DFT results

| Compound | Space group | Case | Method | Remark | Binding energy (positive if they attract) [eV] |
|---|---|---|---|---|---|
| copper | Fm-3m | interstitial B paired with interstitial C, 108-atom host supercell, solutes separated by 2.87 Å, 2 host atoms adjacent to both, 6 copper atoms around B and 6 around C | r2SCAN | not checked against measurements; the lone B has another site of nearly the same energy | -0.216 |